HSE06-D3(BJ)//r2SCAN+rVV10 with a ωB97M-V cluster correction run on otherwise H-saturated Si(110), reaction GeH4(g) → GeH3* + H* (dissociative adsorption) at two bonded surface atoms (bare Si and bare Si), lateral cell area of 1.25 nm² (remark: r2SCAN+rVV10 missed its lab check on barriers) finished: Ea (relative to the adsorbed state) = 0.55 eV, ΔETS with reactants at infinite separation as reference = 0.13 eV, Ea,rev = 2.66 eV, maximum uphill energy along the reaction pathway, from any state to any later one = 0.55 eV
RPBE//r2SCAN+rVV10 run on bare (0001) surface of α-Al2O3, ligand transfer O* + NbCl5 → O-NbCl4* + Cl*, which hands Cl to a top Al atom (originally bonded to 3 O), A = 1.37 nm² per surface cell (remark: not checked against measurements; a higher saddle may lie on the way) finished: activation energy Ea, referenced to the adsorbed state = -0.05 eV, saddle-point energy relative to the separated reactants = -0.95 eV, reverse reaction barrier = 0.67 eV, effective activation energy Ea,eff (largest uphill climb from any state to a later one) = 0.00 eV